Task: estimate the r²SCAN result for intragranular diffusion of Sc in bulk Rh (remark: this method missed its lab check).
Answer: Qd, including any defect formation 3.51 eV

Task: estimate the RPBE result for bulk diffusion of rhenium in bcc molybdenum (remark: the same calculation in r2SCAN missed its lab check).
Answer: Qd, including any defect formation 4.05 eV

Q: What does GGA-PBEsol give for phosphorus grain-boundary diffusion along the CSL Σ5 (310)[001] symmetric tilt boundary in face-centred cubic iridium (remark: the same calculation in r2SCAN missed its lab check)?
A: The activation enthalpy of diffusion in the [001] direction, including any defect formation enthalpy is 1.77 eV, the activation enthalpy of diffusion in the [1-30] direction, including any defect formation enthalpy is 1.80 eV, the minimum activation energy over directions, referenced to bulk diffusion is -0.81 eV and the minimum Qgb plus segregation energy, relative to lattice diffusion is -3.07 eV.

Q: What does GGA-PBEsol give for Cu diffusion along the Σ7 (0001) twist grain boundary in hcp Ru (remark: the same calculation in r2SCAN missed its lab check)?
A: The activation enthalpy of diffusion in the [3-1-20] direction, including any defect formation enthalpy is 3.69 eV, the activation enthalpy of diffusion in the [-15-40] direction, including any defect formation enthalpy is 3.69 eV, the minimum activation energy over directions, referenced to bulk diffusion is -1.33 eV and the minimum Qgb plus segregation energy, relative to lattice diffusion is -1.91 eV.